Simulation summary

pristine ruthenium (0001) substrate, C atom (bonded to H, 2 C and Zr; one of 5 alike) of intact adsorbed ZrCp(NMe2)3, coverage 0.99 per nm²
functional: RPBE ΔSCF on r2SCAN+rVV10 geometries
remark: its lab check passed, but had no case like this; the hole is probably overscreened in this small cell; a charge-transfer final state, so the main line may lie higher
C 1s BE (vs. E_F, one-point calibration to experiment): 285.05 eV

dehydrated amorphous SiO2 with strained, exposed Si sites and 1.4 free OH/nm², C atom (in C7H5CoO2; bonded to O and Co, and to O of the surface) of reacted CoCp(CO)2 (inserted into a surface Si-O bond), coverage 0.69 per nm²
functional: r2SCAN ΔSCF on r2SCAN+rVV10 geometries
remark: its lab check passed, but had no case like this; one small patch, and a learned potential made the glass; the surface is metastable, as it has a lower form; other products may be lower
C 1s BE (vs. E_vac of the adsorbate-free surface, one-point calibration to experiment): 293.59 eV

pristine p(2×2)-reconstructed Si(100) with buckled dimers, C atom (in C2H6N; bonded to 3 H and N; one of 2 alike) of the adsorbed product of the step SiMe3(NMe2) → SiMe3* + NMe2*, coverage 0.85 per nm²
functional: r2SCAN ΔSCF on r2SCAN+rVV10 geometries
remark: its lab check passed, but had no case like this; the product may have lower forms
C 1s BE (vs. E_vac of the adsorbate-free surface, one-point calibration to experiment): 290.25 eV

(2×2)-O_fcc/Ir(111) at θ_O = 0.25, C atom (bonded to 3 H and N; one of 2 alike) of intact adsorbed HNMe2, coverage 0.98 per nm²
functional: r2SCAN ΔSCF on r2SCAN+rVV10 geometries
remark: its lab check passed, but had no case like this
C 1s BE (vs. E_F, one-point calibration to experiment): 285.21 eV

gaseous acetonitrile (MeCN), C atom (bonded to N and C), isolated molecule
functional: RPBE ΔSCF on r2SCAN+rVV10 geometries
C 1s ionization potential (IP, relative to vacuum, aligned to one experimental line): 292.56 eV
C 1s XPS peak shift in binding energy, referenced to C with 4 bonded H neighbours in CH4 vapour: 1.72 eV

β-Si3N4(0001) with 6.0 NH2 and 6.0 NH per nm², C atom (in C5H15N2Si; bonded to 3 H and N; one of 4 alike) of the adsorbed product of the step N-H* + SiMe2(NMe2)2 → N-SiMe(NMe2)2* + CH4, coverage 0.67 per nm²
functional: HSE06 ΔSCF on r2SCAN+rVV10 geometries
remark: its lab check passed, but had no case like this; the product may have lower forms
C 1s BE (vs. E_vac of the adsorbate-free surface, one-point calibration to experiment): 289.84 eV

bare Mo(110), C atom (bonded to H, O and C, and to Mo of the surface) of intact adsorbed benzaldehyde, coverage 0.89 per nm²
functional: RPBE ΔSCF on r2SCAN+rVV10 geometries
remark: its lab check passed, but had no case like this
C 1s BE (vs. E_F, one-point calibration to experiment): 285.69 eV

gaseous acetaldehyde (MeCHO), C atom (bonded to 3 H and C), isolated molecule
functional: HSE06 ΔSCF on r2SCAN+rVV10 geometries
C 1s ionization potential (IP, relative to vacuum, aligned to one experimental line): 291.50 eV
C 1s XPS peak shift in binding energy, referenced to C with 4 bonded H neighbours in CH4 vapour: 0.66 eV

bare monoclinic HfO2(-111), C atom (bonded to 2 H, N and C, and to Hf of the surface) of intact adsorbed Hf(NEtMe)4, coverage 0.76 per nm²
functional: r2SCAN ΔSCF on r2SCAN+rVV10 geometries
remark: its lab check passed, but had no case like this
C 1s BE (vs. E_vac of the adsorbate-free surface, one-point calibration to experiment): 290.89 eV

clean (010)-oriented NiSi surface (Pnma convention, b shorter than a and c), C atom (in C2H5; bonded to 3 H and C; one of 2 alike) of reacted GaEt3 (split into C2H5Ga (on Ni) and 2 × C2H5 (on Si)), coverage 0.89 per nm²
functional: r2SCAN ΔSCF on r2SCAN+rVV10 geometries
remark: its lab check passed, but had no case like this; the thin slab distorts; the surface is metastable, as it has a lower form; other products may be lower
C 1s BE (vs. E_F, one-point calibration to experiment): 284.40 eV

bare α-Al2O3(0001), C atom (bonded to H, 2 C and Mg; C-C 1.40 to 1.45 Å, C-Mg 2.50 Å) of intact adsorbed MgCp2, coverage 0.73 per nm²
functional: PBEsol ΔSCF on r2SCAN+rVV10 geometries
remark: its lab check passed, but had no case like this; partly dissociated, with a bond stretched by over 18%
C 1s BE (vs. E_vac of the adsorbate-free surface, one-point calibration to experiment): 288.95 eV

clean (100)-oriented TiN surface, C atom (bonded to 3 H and Al) of intact adsorbed AlMe2Cl, coverage 0.86 per nm²
functional: RPBE ΔSCF on r2SCAN+rVV10 geometries
remark: its lab check passed, but had no case like this
C 1s BE (vs. E_F, one-point calibration to experiment): 284.43 eV

bare a-InGaZnO4, C atom (bonded to 2 O and C) of intact adsorbed acetic acid, coverage 0.86 per nm²
functional: HSE06 ΔSCF on r2SCAN+rVV10 geometries
remark: its lab check passed, but had no case like this; one small patch, and a learned potential made the glass; at best metastable, as a reacted form is lower; less sure, as electrons probably drifted into a level that the hole pulls down
C 1s BE (vs. E_vac of the adsorbate-free surface, one-point calibration to experiment): 295.12 eV

clean (110)-oriented RuAl surface, C atom (bonded to 2 C and N) of intact adsorbed aniline, coverage 1.00 per nm²
functional: RPBE ΔSCF on r2SCAN+rVV10 geometries
remark: its lab check passed, but had no case like this
C 1s BE (vs. E_F, one-point calibration to experiment): 285.26 eV

pristine tungsten (110) substrate, C atom (bonded to 3 H and C; one of 2 alike) of intact adsorbed 3-hexyne, coverage 0.88 per nm²
functional: RPBE ΔSCF on r2SCAN+rVV10 geometries
remark: its lab check passed, but had no case like this
C 1s BE (vs. E_F, one-point calibration to experiment): 284.83 eV

bare Rh(111), C atom (in C2H5Zn; bonded to 2 H, C and Zn) of reacted ZnEt2 (split into C2H5Zn (on Rh) and C2H5 (on Rh)), coverage 1.01 per nm²
functional: r2SCAN ΔSCF on r2SCAN+rVV10 geometries
remark: its lab check passed, but had no case like this; other products may be lower; a charge-transfer final state, so the main line may lie higher
C 1s BE (vs. E_F, one-point calibration to experiment): 282.99 eV

clean (110)-oriented NiAl surface, C atom (bonded to O and Ni, and to Ni of the surface; one of 2 alike) of intact adsorbed Ni(CO)4, coverage 1.08 per nm²
functional: PBEsol ΔSCF on r2SCAN+rVV10 geometries
remark: its lab check passed, but had no case like this; partly dissociated, with a bond stretched by over 18%; at best metastable, as a reacted form is lower
C 1s BE (vs. E_F, one-point calibration to experiment): 286.18 eV

TiO2(101) (anatase, clean surface), C atom (in C3H9Si; bonded to 3 H and Si; one of 3 alike) of reacted SiMe3Cl (split into C3H9Si (on O) and Cl (on Ti)), coverage 0.86 per nm²
functional: PBEsol ΔSCF on r2SCAN+rVV10 geometries
remark: its lab check passed, but had no case like this; other products may be lower
C 1s BE (vs. E_vac of the adsorbate-free surface, one-point calibration to experiment): 289.32 eV

amorphous HfO2 on amorphous InGa3Zn2O8, added C atom (bonded to 1 H at 1.10 Å, 2 O at 1.39 to 1.42 Å and 1 Ga at 2.04 Å; 0.9 Å into the amorphous InGa3Zn2O8 from the interface) at C on O's site with added H (charge +3; 0.7 Å into the amorphous InGa3Zn2O8 from the interface) in a stack
functional: PBEsol ΔSCF on HSE06 geometries
remark: atoms' shifts narrowly missed their lab check; one small model of the interface; includes a wider rearrangement of the stack; atoms move off their sites; a lower structure may be missing
C 1s core-electron binding energy (CEBE) relative to E_v of amorphous InGa3Zn2O8, after one-point calibration to experiment: 285.26 eV

gaseous N-methylmethanimine (MeNCH2), C atom (bonded to 2 H and N), isolated molecule
functional: r2SCAN ΔSCF on r2SCAN+rVV10 geometries
C 1s ionization potential (IP, relative to vacuum, aligned to one experimental line): 291.86 eV
C 1s XPS peak shift in binding energy, referenced to C with 4 bonded H neighbours in CH4 vapour: 1.02 eV
C 1s binding-energy shift excluding final-state relaxation, relative to C coordinated to 4 H in gaseous CH4: 1.62 eV
screening contribution to the C 1s binding energy shift with respect to C bound to 4 H atoms in gaseous CH4: -0.60 eV